Simulation summary

a-InGaZnO₄ at a low density of 4.75 g/cm³, O atom (bonded to 3 In and 1 Ga; 3.16 Å from the defect) at interstitial H (charge -1; as a hydroxyl; nearest metals In at 2.5 Å, Zn at 2.6 Å, In at 2.8 Å, Zn at 2.8 Å and Zn at 2.8 Å) by r2SCAN meta-GGA (remark: not checked against measurements; a learned potential made the glass; metals trap two of the electrons, and in HSE06 such forms are almost never as stable as charge +1; includes a lasting rearrangement of the glass; without the cell's charged background, about 0.2 eV higher per unit of positive charge; with the core hole its sign may differ) → initial-state O 1s binding-energy shift (relative to its element's mean in the defect-free film) 0.56 eV, initial-state O 1s binding-energy shift (relative to the same atom without the defect) 0.57 eV